DFT results

Compound  Space group  Case  Theory  Remark  Result
zincblende gallium(III) arsenide  F-43m  oxygen-for-arsenic substitution (O_As), charge +1, atom: As with 4 Ga at 2.39 to 2.48 Å, 4.5 Å from the defect  r²SCAN  -  ground-state partial charge on arsenic from Bader analysis -0.66 e; Bader charge difference Δq of As (defective minus pristine crystal) 0.01 e
MoSi2  I4/mmm  As on Si's site at the stacking fault on (110), with a shift of 1/4[1-11]  r²SCAN  -  arsenic Bader net charge at the nearest site to the fault plane -0.55 e; dNN(As), site closest to fault plane 2.569 Å; arsenic Bader net charge away from the fault (bulk-like site) -0.54 e; nearest-neighbor distance of As far from the fault 2.602 Å; V_rel (far from the fault) 2.8 Å3
bare, unpassivated (001) surface of the C54 polymorph of TiSi2  -  As atom (bonded to 3 H, and to Ti of the surface) of intact adsorbed AsH3, coverage = 0.64/nm2  r²SCAN on r²SCAN+rVV10 geometries  the thin slab distorts; the surface is metastable, as it has a lower form; at best metastable, as a reacted form is lower  Bader effective charge of arsenic in the ground state 0.62 e; Q_Bader of As (final state, incl. core-hole charge) 0.33 e; number of electrons gained by the adsorbate on core-hole formation from Bader analysis, which overestimates the charge transfer 0.71
AlN  F-43m  As on N's site at the intrinsic stacking fault on (111), charge 0  r²SCAN (VASP)  -  arsenic Bader net charge at the nearest site to the fault plane -2.2 e; closest arsenic–aluminum contact at the position nearest the plane of the fault 2.224 Å; As off-site displacement (site nearest the fault plane) 0.01 Å; arsenic Bader net charge away from the fault (bulk-like site) -2.2 e; distance from As to its nearest Al neighbor in the bulk-like region far from the fault 2.223 Å; As off-site displacement (far from the fault plane) 0.01 Å
4H-SiC  P63mc  As on Si's site next to interstitial O, 4H polytype, charge -1, on the Si site with 4 C at 1.88 to 1.89 Å, atom: As with 4 C at 1.94 Å, part of the defect  r²SCAN  -  ground-state partial charge on arsenic from Bader analysis 1.29 e
GaN  P63mc  As on N's site at the extrinsic stacking fault on (0001), charge 0  r²SCAN  -  arsenic Bader net charge at the nearest site to the fault plane -1.00 e; dNN(As), site closest to fault plane 2.249 Å; arsenic Bader net charge away from the fault (bulk-like site) -1.02 e; nearest-neighbor distance of As far from the fault 2.251 Å; V_rel (far from the fault) 17.2 Å3
clean (111) surface of rhodium  -  As atom (bonded to 3 Rh of the surface) of reacted AsH3 (split into As (on Rh) and 3 × H (on Rh)), coverage = 1.01/nm2  r²SCAN on r²SCAN+rVV10 geometries  other products may be lower  Bader effective charge of arsenic in the ground state 0.26 e; Q_Bader of As (final state, incl. core-hole charge) -0.07 e; number of electrons gained by the adsorbate on core-hole formation from Bader analysis, which overestimates the charge transfer 1.33
Ag  Fm-3m  As on Ag's site at the intrinsic stacking fault on (111)  r²SCAN (VASP)  -  arsenic Bader net charge at the nearest site to the fault plane -0.3 e; closest arsenic–silver contact at the position nearest the plane of the fault 2.915 Å; As off-site displacement (site nearest the fault plane) 0.00 Å; arsenic Bader net charge away from the fault (bulk-like site) -0.3 e; distance from As to its nearest Ag neighbor in the bulk-like region far from the fault 2.916 Å; As off-site displacement (far from the fault plane) 0.00 Å
indium(III) nitride (InN)  P63mc  As substituting for N at an IDB*-type inversion domain boundary on (10-10), net charge 0 e  r²SCAN  -  arsenic Bader net charge at the nearest site to the fault plane -1.06 e; dNN(As), site closest to fault plane 2.473 Å; arsenic Bader net charge away from the fault (bulk-like site) -1.01 e; nearest-neighbor distance of As far from the fault 2.487 Å; V_rel (far from the fault) 18.9 Å3
low quartz (silicon dioxide)  -  arsenic-for-oxygen substitution (As_O), charge +1, atom: As with 2 Si at 2.32 to 2.34 Å and 4 O at 2.64 to 2.96 Å, part of the defect  r²SCAN  the ground state's spin is unsure  ground-state partial charge on arsenic from Bader analysis -0.41 e
GaP  F-43m  As on Ga's site at the antiphase boundary on (110), after sliding sideways from the ideal structure, charge 0  r²SCAN (VASP)  -  arsenic Bader net charge at the nearest site to the fault plane 0.1 e; closest arsenic–phosphorus contact at the position nearest the plane of the fault 2.397 Å; As off-site displacement (site nearest the fault plane) 0.20 Å; arsenic Bader net charge away from the fault (bulk-like site) 0.4 e; distance from As to its nearest P neighbor in the bulk-like region far from the fault 2.502 Å; As off-site displacement (far from the fault plane) 0.00 Å
pristine (010) facet of Pnma NiSi (smallest lattice constant b)  -  As atom (bonded to 3 H, and to Ni of the surface) of intact adsorbed AsH3, coverage = 0.89/nm2  r²SCAN on r²SCAN+rVV10 geometries  the thin slab distorts; the surface is metastable, as it has a lower form; at best metastable, as a reacted form is lower  Bader effective charge of arsenic in the ground state 0.76 e; Q_Bader of As (final state, incl. core-hole charge) 0.47 e; number of electrons gained by the adsorbate on core-hole formation from Bader analysis, which overestimates the charge transfer 0.65
cobalt metal (Co)  P63/mmc  cleavage fracture on a (0001) plane decorated with As_Co substitutional defects, arsenic sheet concentration 4.78/nm², equivalent to 1 in every 4 primitive planar cells, neutral supercell, split at an interlayer distance of 1.98 Å and then relaxed, As on the exposed face  GGA-PBEsol  -  Bader charge on As -0.27 e; shortest As-Co interatomic distance 2.465 Å; As height above the topmost host atom 0.19 Å; As magnetic moment 0.06 μ_B
CuAu-I ordered In0.5Ga0.5As  P-4m2  arsenic-on-gallium antisite defect (As_Ga), +2 charge state, (001) monolayer superlattice of In and Ga planes approximating the largely random alloy  r²SCAN  -  net Bader charge of one arsenic atom located 0.0 Å from the centre of the defect 0.10 e; average Bader charge of 4 As atoms 2.5 Å from the defect center -0.45 e; average Bader charge of 4 Ga atoms 4.2 Å from the defect center 0.68 e; average Bader charge of 7 In atoms 4.2 Å from the defect center 0.70 e
alpha-Al2O3  R-3c  As on Al's site, charge -2, atom: As with 3 O at 2.00 Å, part of the defect  r²SCAN  -  ground-state partial charge on arsenic from Bader analysis 0.56 e
Cu  Fm-3m  As on Cu's site at the extrinsic stacking fault on (111)  r²SCAN  -  arsenic Bader net charge at the nearest site to the fault plane -0.38 e; dNN(As), site closest to fault plane 2.56 Å; arsenic Bader net charge away from the fault (bulk-like site) -0.38 e; nearest-neighbor distance of As far from the fault 2.561 Å; V_rel (far from the fault) 5.1 Å3
Ir(111)-(2×2) with 0.25 ML of O in fcc sites  -  As atom (bonded to 3 H, and to Ir of the surface) of intact adsorbed AsH3, coverage = 0.98/nm2  r²SCAN on r²SCAN+rVV10 geometries  -  Bader effective charge of arsenic in the ground state 0.93 e; Q_Bader of As (final state, incl. core-hole charge) 0.53 e; number of electrons gained by the adsorbate on core-hole formation from Bader analysis, which overestimates the charge transfer 0.72
zincblende aluminium arsenide  -  hydrogen interstitial (H_i), net charge +1 e  r²SCAN  -  net Bader charge of one arsenic atom located 1.5 Å from the centre of the defect -1.06 e; net Bader charge of one aluminum atom located 1.8 Å from the centre of the defect 1.97 e; average Bader charge of 3 Al atoms 3.2 Å from the defect center 1.99 e; average Bader charge of 3 As atoms 3.2 Å from the defect center -1.98 e; average Bader charge of 6 As atoms 4.2 Å from the defect center -1.99 e; net Bader charge of one aluminum atom located 4.2 Å from the centre of the defect 2.00 e
BN  F-43m  As on N's site at the intrinsic stacking fault on (111), charge 0  r²SCAN  -  arsenic Bader net charge at the nearest site to the fault plane -1.00 e; dNN(As), site closest to fault plane 1.822 Å; arsenic Bader net charge away from the fault (bulk-like site) -1.06 e; nearest-neighbor distance of As far from the fault 1.816 Å; V_rel (far from the fault) 13.5 Å3
Nb  Im-3m  As on Nb's site at the top of the slip by 1/2[1-11] on (110)  r²SCAN  -  arsenic Bader net charge at the nearest site to the fault plane -1.30 e; dNN(As), site closest to fault plane 2.749 Å; arsenic Bader net charge away from the fault (bulk-like site) -1.26 e; nearest-neighbor distance of As far from the fault 2.851 Å; V_rel (far from the fault) -3.8 Å3
platinum (Pt)  Fm-3m  As_Pt at the (111) intrinsic stacking fault  r²SCAN  -  arsenic Bader net charge at the nearest site to the fault plane 0.51 e; dNN(As), site closest to fault plane 2.596 Å; arsenic Bader net charge away from the fault (bulk-like site) 0.51 e; nearest-neighbor distance of As far from the fault 2.634 Å; V_rel (far from the fault) 1.2 Å3
elemental silicon (Si)  Fd-3m  As_Si at the (111) extrinsic stacking fault, net charge +1 e  r²SCAN (VASP)  -  arsenic Bader net charge at the nearest site to the fault plane -1.1 e; closest arsenic–silicon contact at the position nearest the plane of the fault 2.415 Å; As off-site displacement (site nearest the fault plane) 0.01 Å; arsenic Bader net charge away from the fault (bulk-like site) -1.1 e; distance from As to its nearest Si neighbor in the bulk-like region far from the fault 2.423 Å; As off-site displacement (far from the fault plane) 0.00 Å
clean Ge(100)-p(2×2) surface with asymmetric dimers  -  As atom (in AsH2; bonded to 2 H, and to Ge of the surface) of reacted AsH3 (split into AsH2 (on Ge) and H (on Ge)), coverage = 0.78/nm2  r²SCAN on r²SCAN+rVV10 geometries  other products may be lower  Bader effective charge of arsenic in the ground state 0.33 e; Q_Bader of As (final state, incl. core-hole charge) 0.19 e; number of electrons gained by the adsorbate on core-hole formation from Bader analysis, which overestimates the charge transfer 0.57
pristine surface of amorphous InGaZnO4  -  As atom (bonded to 3 H, and to Zn of the surface) of intact adsorbed AsH3, coverage = 0.86/nm2  r²SCAN on r²SCAN+rVV10 geometries  one small patch, and a learned potential made the glass  Bader effective charge of arsenic in the ground state 0.73 e; Q_Bader of As (final state, incl. core-hole charge) 0.50 e; number of electrons gained by the adsorbate on core-hole formation from Bader analysis, which overestimates the charge transfer 0.27